DLPNO-CCSD(T)/CBS//B3LYP-D4 plus ωB97M-V/SMD solvation with no outer waters and a literature proton hydration energy run on protolytic equilibrium [VO(OH)3] ⇌ [VO2(OH)2]⁻ + H⁺ in aqueous medium (remark: the same calculation in ωB97M-V/SMD missed its lab check; the method's mean absolute error on like measurements is 4.4 log units; a large T1 diagnostic) finished: acidity constant pK_a at 25 °C = 0.1
ωB97M-V/SMD//B3LYP-D4 with 12 explicit outer waters plus a DLPNO-CCSD(T) correction found without them run on reaction [Sb(OH)(H2O)4]²⁺ ⇌ [Sb(OH)2(H2O)2]⁺ + H2O + H⁺ in aqueous solution (remark: the same calculation in ωB97M-V/SMD missed its lab check; the method's mean absolute error on like measurements is 1.9 log units) finished: acidity constant pK_a at 25 °C = -5.3
PBE0-D3(BJ)/SMD//B3LYP-D4 with no outer waters and a literature proton hydration energy run on aqueous equilibrium [Bi(NH3)(H2O)7]³⁺ ⇌ [Bi(NH3)(OH)(H2O)5]²⁺ + H2O + H⁺ (remark: the same calculation in ωB97M-V/SMD missed its lab check; the method's mean absolute error on like measurements is 4.1 log units) finished: acidity constant pK_a at 25 °C = -0.3
r2SCAN-D4/SMD//B3LYP-D4 with 12 explicit outer waters run on protolytic equilibrium [SiF2(OH)2(H2O)] ⇌ [SiF2(OH)3]⁻ + H⁺ in aqueous medium (remark: the same calculation in ωB97M-V/SMD missed its lab check; the method's mean absolute error on like measurements is 2.6 log units) finished: acidity constant pK_a at 25 °C = 1.6
LC-ωPBE-D3(BJ)/SMD//B3LYP-D4 with no outer waters and a literature proton hydration energy run on the aqueous equilibrium [HfF2(OH)2(H2O)2] ⇌ [HfF2(OH)3(H2O)]⁻ + H⁺ (remark: the same calculation in ωB97M-V/SMD missed its lab check; the method's mean absolute error on like measurements is 4.1 log units) finished: acidity constant pK_a at 25 °C = 8.9
PBE0-D3(BJ)/SMD//B3LYP-D4 with no outer waters and a literature proton hydration energy run on loss of H⁺ from [FeCl(H2O)5]²⁺ to form [FeCl(OH)(H2O)4]⁺ in aqueous solution (remark: the same calculation in ωB97M-V/SMD missed its lab check; the method's mean absolute error on like measurements is 4.1 log units) finished: acidity constant pK_a at 25 °C = -2.1
PBE0-D3(BJ)/SMD//B3LYP-D4 with 12 explicit outer waters run on ionization equilibrium [VO(C6H5O2)(OH)(H2O)2]⁺ ⇌ H⁺ + [VO(C6H5O2)(OH)2] + H2O in aqueous media, ligand, in any protonation state: catecholate (remark: the same calculation in ωB97M-V/SMD missed its lab check; the method's mean absolute error on like measurements is 2.2 log units) finished: acidity constant pK_a at 25 °C = -0.5
PBE0-D3(BJ)/SMD//B3LYP-D4 with no outer waters and a literature proton hydration energy run on reaction [In(OH)2(H2O)4]⁺(aq) ⇌ [In(OH)3(H2O)3](aq) + H⁺(aq) (remark: the same calculation in ωB97M-V/SMD missed its lab check; the method's mean absolute error on like measurements is 4.1 log units) finished: acidity constant pK_a at 25 °C = 8.6